DFT results

| crystal | case | theory | remark | result |
|---|---|---|---|---|
| gaseous GeMe3(NC4H8)⁺ | doublet, cation of: trimethyl(pyrrolidino)germane | ωB97X-D3(BJ) | - | zero point energy (ZPE) 6.259 eV |
| gaseous NBr3⁻ | doublet, anion of: nitrogen tribromide | ωB97X-D3(BJ) | - | zero point energy (ZPE) 0.107 eV |
| gaseous Ru(cod)(CO)2 | name: dicarbonyl(1,5-cyclooctadiene)ruthenium | ωB97X-D3(BJ) | - | zero point energy (ZPE) 5.480 eV |
| gaseous P(NMe2)2⁺ | singlet, cation of: bis(dimethylamido)phosphorus | ωB97X-D3(BJ) | - | zero point energy (ZPE) 4.618 eV |
| gaseous SiCl(NH2)3 | name: triaminochlorosilane | ωB97X-D3(BJ) | - | zero point energy (ZPE) 2.230 eV |
| gaseous SiF2(OSiH3)⁺ | singlet, cation of: difluoro(siloxo)silicon | ωB97X-D3(BJ) | - | zero point energy (ZPE) 1.016 eV; lowest harmonic wavenumber ν̃_min 25 cm⁻¹; highest vibrational frequency in the harmonic approximation 2353 cm⁻¹ |
| gaseous 4-FC6H4NH2⁺ | doublet, cation of: 4-fluoroaniline | ωB97X-D3(BJ) | - | zero point energy (ZPE) 3.018 eV |
| gaseous BCl2(acac)⁺ | doublet, cation of: (acetylacetonato)dichloroborane | ωB97X-D3(BJ) | - | zero point energy (ZPE) 3.308 eV |
| gaseous NBr⁺ | doublet, cation of: nitrogen monobromide | ωB97X-D3(BJ) | - | zero point energy (ZPE) 0.062 eV; vibrational wavenumber in the harmonic approximation 993 cm⁻¹ |
| gaseous GeH2(NH3)⁺ | doublet, cation of: amminedihydridogermanium | ωB97X-D3(BJ) | - | zero point energy (ZPE) 1.478 eV; lowest harmonic wavenumber ν̃_min 132 cm⁻¹; highest vibrational frequency in the harmonic approximation 3544 cm⁻¹ |
| gaseous GaMe2Ph | name: dimethyl(phenyl)gallium | ωB97X-D3(BJ) | - | zero point energy (ZPE) 4.429 eV |
| gaseous n-Si4H10⁻ | doublet, anion of: tetrasilane | ωB97X-D3(BJ) | - | zero point energy (ZPE) 2.196 eV |
| gaseous Ca(OH)2⁺ | doublet, cation of: dihydroxocalcium | ωB97X-D3(BJ) | - | zero point energy (ZPE) 0.655 eV; lowest harmonic wavenumber ν̃_min 88 cm⁻¹; highest vibrational frequency in the harmonic approximation 3901 cm⁻¹ |
| gaseous AlH2(NEt2) | name: (diethylamido)dihydridoaluminium | ωB97X-D3(BJ) | - | zero point energy (ZPE) 4.193 eV |
| gaseous SbI⁺ | doublet, cation of: antimony monoiodide | ωB97X-D3(BJ) | - | zero point energy (ZPE) 0.017 eV; vibrational wavenumber in the harmonic approximation 279 cm⁻¹ |
| gaseous InH2Et | name: ethyldihydridoindium | ωB97X-D3(BJ) | - | zero point energy (ZPE) 2.077 eV |
| gaseous ZnCl2(AsH3)⁻ | doublet, anion of: (arsine)dichlorozinc | ωB97X-D3(BJ) | - | zero point energy (ZPE) 0.687 eV; highest vibrational frequency in the harmonic approximation 2317 cm⁻¹ |
| gaseous PtOCl2⁻ | doublet, anion of: dichlorooxoplatinum | ωB97X-D3(BJ) | - | zero point energy (ZPE) 0.112 eV |
| gaseous GaMe2(NHMe) | name: dimethyl(methylamido)gallium | ωB97X-D3(BJ) | - | zero point energy (ZPE) 3.431 eV |
| gaseous InMe(AsH3)⁻ | doublet, anion of: (arsine)(methyl)indium | ωB97X-D3(BJ) | more diffuse functions might bind the anion more | zero point energy (ZPE) 1.531 eV |
| gaseous GaCl2(OPh)⁺ | doublet, cation of: dichloro(phenoxo)gallium | ωB97X-D3(BJ) | - | zero point energy (ZPE) 2.658 eV |
| gaseous V(NEtMe)2⁺ | triplet, cation of: bis(ethylmethylamido)vanadium | ωB97X-D3(BJ) | - | zero point energy (ZPE) 6.048 eV |
| gaseous Zr(CH2tBu)Cl3⁻ | doublet, anion of: trichloro(neopentyl)zirconium | ωB97X-D3(BJ) | - | zero point energy (ZPE) 4.117 eV |
| gaseous Zn(SiH3) | name: (silyl)zinc | ωB97X-D3(BJ) | - | zero point energy (ZPE) 0.643 eV; lowest harmonic wavenumber ν̃_min 263 cm⁻¹; highest vibrational frequency in the harmonic approximation 2220 cm⁻¹ |